Calculated properties

crystal & system & functional & shortest bond from adsorbate C to surface In [Å] & largest change in C-O bond length on adsorption [Å] \\
\hline
CO adsorbed on the clean InP(110) surface & non-dissociative adsorption, θ = 0.68 nm⁻² & r2SCAN+rVV10 & 2.58 & -0.003 \\